DFT results

## Nb_Pd point defect in a free-standing Cairo-pentagonal PdSe2 monolayer
r2SCAN+rVV10 results
remark: not checked against measurements
formation energy when neutral (from bcc Nb and fcc Pd): 0.27 eV